Within DD-RSH-CAM, interstitial Pt in zinc-blende CdTe (F-43m) is found to have a distance from the Pt atom to its nearest neighbour, Te (charge +1) of 2.66 Å and a distance from the Pt atom to its nearest neighbour, Te (charge 0) of 2.72 Å.